1. amorphous SiO2 with 4.1 OH per nm², reaction Ru(chd)(CO)3 → Ru(chd)(CO)2* + CO (Ru(chd)(CO)3 = tricarbonyl(1,3-cyclohexadiene)ruthenium) at a full inhibitor layer of acetic acid (bound by AcOH + OH* → C2H3O2* + H2O; 3.4 per nm²), 1.45 nm² cell, gas at 10 Pa: transition-state theory on optB88-vdW//r2SCAN+rVV10 (remark: not checked against measurements; one patch of a glass that a learned potential made; the slab has a lower form; with estimated vibrations) Arrhenius activation energy of the reaction from the adsorbed state (250 °C) 1.54 eV, log10 of the rate constant of the reaction from the adsorbed state in s⁻¹ (250 °C) -0.9, log10 of the reverse rate constant in s⁻¹ (250 °C) 10.6, Arrhenius activation energy of desorption of the gaseous product (250 °C) 0.34 eV, log10 of the rate constant of desorption of the gaseous product in s⁻¹ (250 °C) 10.1, log10 of the reaction probability per collision (250 °C) -11.6
2. amorphous Al2O3 with 7.2 OH per nm², reaction [C6H5S]* + MoCl5 → Cl* + [C6H5S]MoCl4 at a full inhibitor layer of benzenethiol (bound by PhSH + OH* → C6H5S* + H2O; 2.7 per nm²), less one molecule per cell,, 1.11 nm² cell, gas at 10 Pa: transition-state theory on rev-vdW-DF2//r2SCAN+rVV10 (remark: not checked against measurements; an unconfirmed saddle; one patch of a glass that a learned potential made; the slab has a lower form; with estimated vibrations) Arrhenius activation energy of the reaction from the adsorbed state (400 °C) 0.67 eV, log10 of the rate constant of the reaction from the adsorbed state in s⁻¹ (400 °C) 8.2, log10 of the reverse rate constant in s⁻¹ (400 °C) 8.9, log10 of the reaction probability per collision (400 °C) -0.6
3. a-Si3N4 slab terminated by NH2 (4.3 nm⁻²) and NH (4.3 nm⁻²), reaction N-H* + Si3H8 → N-SiH2(SiH3)* + SiH4, surface cell area 1.16 nm², p = 10 Pa: transition-state theory on optB88-vdW//r2SCAN+rVV10 (remark: r2SCAN+rVV10 missed its lab check on sticking probabilities; its edge-sharing tetrahedra may be unusually reactive; one patch of a glass that a learned potential made; other bonds change too; the saddle may be that of another motion; the slab has a lower form) Arrhenius activation energy of the reaction from the adsorbed state (250 °C) 1.13 eV, log10 of the rate constant of the reaction from the adsorbed state in s⁻¹ (250 °C) 1.7, log10 of the reverse rate constant in s⁻¹ (250 °C) -4.8, log10 of the reaction probability per collision (250 °C) -9.7
4. bare W(110) slab, reaction HfCp(NMe2)3 → C11H22HfN3* + H* (by C-H scission; HfCp(NMe2)3 = (cyclopentadienyl)tris(dimethylamido)hafnium) at a full inhibitor layer of 1,2,4-triazole (bound by triazole → C2H3N3*; 2.7 per nm²), less one molecule per cell,, surface cell area 1.48 nm², p = 10 Pa: transition-state theory on rev-vdW-DF2//r2SCAN+rVV10 (remark: not checked against measurements; with estimated vibrations) Arrhenius activation energy of the reaction from the adsorbed state (250 °C) 0.52 eV, log10 of the rate constant of the reaction from the adsorbed state in s⁻¹ (250 °C) 8.1, log10 of the reverse rate constant in s⁻¹ (250 °C) 0.5, log10 of the reaction probability per collision (250 °C) 0.0